Simulation summary

crystal; symmetry; method; result
K2Sc2SnS6; C2/m; r²SCAN+rVV10; "mean on-site force constant Φ_ii of K 37 N/m; mean on-site force constant Φ_ii of Sc 132 N/m; mean on-site force constant Φ_ii of Sn 170 N/m; mean on-site force constant Φ_ii of S 112 N/m"
strontium magnesium nickel fluoride SrMgNiF₆; P3̄1c, no. 163; r²SCAN+U; "mean on-site force constant Φ_ii of Sr 123 N/m; mean on-site force constant Φ_ii of Mg 205 N/m; mean on-site force constant Φ_ii of Ni 250 N/m; mean on-site force constant Φ_ii of F 110 N/m"
francium rubidium gold antimonide FrRb₂Au₃Sb₂; R3̄m, no. 166; r²SCAN+rVV10; "mean on-site force constant Φ_ii of Fr 20 N/m; mean on-site force constant Φ_ii of Rb 29 N/m; mean on-site force constant Φ_ii of Au 72 N/m; mean on-site force constant Φ_ii of Sb 121 N/m"
strontium scandium phosphide Sr₃ScP₃; Pnma, no. 62; r²SCAN+rVV10; "mean on-site force constant Φ_ii of Sr 74 N/m; mean on-site force constant Φ_ii of Sc 156 N/m; mean on-site force constant Φ_ii of P 98 N/m"
vanadium boride V₂B₃; Cmcm, no. 63; DFT-r2SCAN; "mean on-site force constant Φ_ii of V 293 N/m; mean on-site force constant Φ_ii of B 296 N/m"
Ca2Ta2O7; C2/m; DFT-r2SCAN; "mean on-site force constant Φ_ii of Ca 146 N/m; mean on-site force constant Φ_ii of Ta 723 N/m; mean on-site force constant Φ_ii of O 240 N/m"
lithium calcium aluminum nitride LiCaAlN₂; P2₁/c, no. 14; DFT-r2SCAN; "mean on-site force constant Φ_ii of Li 92 N/m; mean on-site force constant Φ_ii of Ca 147 N/m; mean on-site force constant Φ_ii of Al 327 N/m; mean on-site force constant Φ_ii of N 216 N/m"
CsCl-type IrGa; Pm-3m; DFT-r2SCAN; "mean on-site force constant Φ_ii of Ir 166 N/m; mean on-site force constant Φ_ii of Ga 147 N/m"
magnesium iron fluoride MgFeF₅; P2₁/c, no. 14; r²SCAN+U; "mean on-site force constant Φ_ii of Mg 169 N/m; mean on-site force constant Φ_ii of Fe 352 N/m; mean on-site force constant Φ_ii of F 131 N/m"
LaHBr2; P63/mmc; r²SCAN+rVV10; "mean on-site force constant Φ_ii of La 163 N/m; mean on-site force constant Φ_ii of H 55 N/m; mean on-site force constant Φ_ii of Br 62 N/m"
La4Cu4O4SeS3; P4mm; DFT-r2SCAN; "mean on-site force constant Φ_ii of La 188 N/m; mean on-site force constant Φ_ii of Cu 36 N/m; mean on-site force constant Φ_ii of O 147 N/m; mean on-site force constant Φ_ii of Se 98 N/m; mean on-site force constant Φ_ii of S 94 N/m"
cubic beryllium nitride; -; DFT-r2SCAN; "mean on-site force constant Φ_ii of Be 236 N/m; mean on-site force constant Φ_ii of N 358 N/m"
Nb₅Si₃ (pentaniobium trisilicide); I4/mcm, no. 140; DFT-r2SCAN; "mean on-site force constant Φ_ii of Nb 211 N/m; mean on-site force constant Φ_ii of Si 182 N/m"
Hg₃AsSe₄I; P6₃mc, no. 186; r²SCAN+rVV10; "mean on-site force constant Φ_ii of Hg 70 N/m; mean on-site force constant Φ_ii of As 158 N/m; mean on-site force constant Φ_ii of Se 116 N/m; mean on-site force constant Φ_ii of I 37 N/m"
modified spinel magnesium orthosilicate; -; DFT-r2SCAN; "mean on-site force constant Φ_ii of Mg 196 N/m; mean on-site force constant Φ_ii of Si 686 N/m; mean on-site force constant Φ_ii of O 295 N/m"
VMoO₅ (vanadyl molybdate); Cm, no. 8; r²SCAN+U; "mean on-site force constant Φ_ii of V 447 N/m; mean on-site force constant Φ_ii of Mo 670 N/m; mean on-site force constant Φ_ii of O 249 N/m"
CoZr6Cl15; Im-3m; DFT-r2SCAN; "mean on-site force constant Φ_ii of Co 302 N/m; mean on-site force constant Φ_ii of Zr 213 N/m; mean on-site force constant Φ_ii of Cl 81 N/m"
barium yttrium telluride BaY₂Te₄; Pnma, no. 62; r²SCAN+rVV10; "mean on-site force constant Φ_ii of Ba 54 N/m; mean on-site force constant Φ_ii of Y 99 N/m; mean on-site force constant Φ_ii of Te 79 N/m"
magnesium zinc tungsten nitride Mg₂ZnWN₄; I4̄2m, no. 121; DFT-r2SCAN; "mean on-site force constant Φ_ii of Mg 176 N/m; mean on-site force constant Φ_ii of Zn 122 N/m; mean on-site force constant Φ_ii of W 798 N/m; mean on-site force constant Φ_ii of N 287 N/m"
barium scandium indium sulfide Ba₂ScInS₅; Cmc2₁, no. 36; r²SCAN+rVV10; "mean on-site force constant Φ_ii of Ba 80 N/m; mean on-site force constant Φ_ii of Sc 119 N/m; mean on-site force constant Φ_ii of In 168 N/m; mean on-site force constant Φ_ii of S 102 N/m"
Ca5FeSi6O18; P-1; r²SCAN+U; "mean on-site force constant Φ_ii of Ca 141 N/m; mean on-site force constant Φ_ii of Fe 139 N/m; mean on-site force constant Φ_ii of Si 751 N/m; mean on-site force constant Φ_ii of O 316 N/m"
Ba₂ZnSbO₆; R3̄m, no. 166; DFT-r2SCAN; "mean on-site force constant Φ_ii of Ba 75 N/m; mean on-site force constant Φ_ii of Zn 193 N/m; mean on-site force constant Φ_ii of Sb 531 N/m; mean on-site force constant Φ_ii of O 154 N/m"
La(SO₄)Cl; P2₁/c, no. 14; DFT-r2SCAN; "mean on-site force constant Φ_ii of La 156 N/m; mean on-site force constant Φ_ii of S 1228 N/m; mean on-site force constant Φ_ii of Cl 67 N/m; mean on-site force constant Φ_ii of O 356 N/m"
Ba-Al compound Ba₃Al₅; P6₃/mmc, no. 194; DFT-r2SCAN; "mean on-site force constant Φ_ii of Ba 52 N/m; mean on-site force constant Φ_ii of Al 69 N/m"
silver indium aluminum telluride AgIn₄AlTe₈; P4̄2m, no. 111; r²SCAN+rVV10; "mean on-site force constant Φ_ii of Ag 51 N/m; mean on-site force constant Φ_ii of In 112 N/m; mean on-site force constant Φ_ii of Al 127 N/m; mean on-site force constant Φ_ii of Te 100 N/m"
VP2O7; Fdd2; r²SCAN+U; "mean on-site force constant Φ_ii of V 548 N/m; mean on-site force constant Φ_ii of P 1053 N/m; mean on-site force constant Φ_ii of O 397 N/m"
Nb4VS8; P63/mmc; DFT-r2SCAN; "mean on-site force constant Φ_ii of Nb 297 N/m; mean on-site force constant Φ_ii of V 166 N/m; mean on-site force constant Φ_ii of S 184 N/m"
δ-gallium selenide; -; r²SCAN+rVV10; "mean on-site force constant Φ_ii of Ga 154 N/m; mean on-site force constant Φ_ii of Se 132 N/m"
PrBi₂O₄I; P4/mmm, no. 123; DFT-r2SCAN; "mean on-site force constant Φ_ii of Pr 195 N/m; mean on-site force constant Φ_ii of Bi 184 N/m; mean on-site force constant Φ_ii of O 135 N/m; mean on-site force constant Φ_ii of I 38 N/m"
nickel titanium oxide Ni₁₅Ti₄O₂₄; P3̄m1, no. 164; r²SCAN+U; "mean on-site force constant Φ_ii of Ni 233 N/m; mean on-site force constant Φ_ii of Ti 497 N/m; mean on-site force constant Φ_ii of O 208 N/m"
Li₂O₂ (lithium peroxide); P6̄2m, no. 189; DFT-r2SCAN; "mean on-site force constant Φ_ii of Li 73 N/m; mean on-site force constant Φ_ii of O 197 N/m"
BaB2S4; P21/c; DFT-r2SCAN; "mean on-site force constant Φ_ii of Ba 64 N/m; mean on-site force constant Φ_ii of B 241 N/m; mean on-site force constant Φ_ii of S 188 N/m"